Simulation summary

With HSEsol, we obtain for the (11-20) surface of LaFe (R-3m) (3.9 Å film) (remark: doubtful: the run may have ended in a false, metastable or unconverged electronic or spin state) a density of states N(E) averaged over approximately E_F ± 0.2 eV of 0.772 states/eV per atom and a spin polarization around the Fermi energy of -3.19 %. Calculations on In₄Al₂B₂Sb₅As₃ (#44) with MACE-MPA-0 (machine-learned potential) (remark: doubtful: the cell and its end members may not have kept one structure) yield a mixing energy relative to In₂AlBAs₄ and In₂AlBSb₄ in the Amm2 structure of 46.57 meV/atom. With r2SCAN meta-GGA, we obtain for the Se(N) defect in Ga₄NP₂As (#6) (1 out of 4) a substitution energy E_sub of -0.8 eV. Calculations on the Ni₇Al(100) surface (#139) (film thickness 5.2 Å) with HSE06 hybrid DFT (remark: doubtful: it includes the strain energy of another functional's geometry) yield a surface energy σ of 1.7 J/m². With r2SCAN meta-GGA, we obtain for In₃P₂As (#186) a computed band gap of 0.7 eV. Calculations on the PuNiC₂(010) surface (#38) (film thickness 6.8 Å) with HSE06 hybrid DFT (remark: doubtful: it includes the strain energy of another functional's geometry) yield a surface energy σ of 1.9 J/m². With rev-vdW-DF2+SOC, we obtain for a sheet of MnSbTe (P3m1) (2 layers) (remark: doubtful) a work function φ of 5.0 eV. Calculations on the Ta₂AuAl(100) surface (#139) (film thickness 7.8 Å) with DFT (PBEsol) yield a density of states N(E) averaged over approximately E_F ± 0.2 eV of 0.708 states/eV per atom.